According to PBEsol, a freestanding 0.69 nm thick membrane with (100) surface orientation, made of Ni in Fm-3m (4-layer slab) has a largest local magnetic moment on any atom of 0.70 μB, a lowest signed atom-resolved magnetic moment (positive along the largest moment) of 0.65 μB and a net total of the atom-resolved magnetic moments (4-atom cell) of 2.70 μB.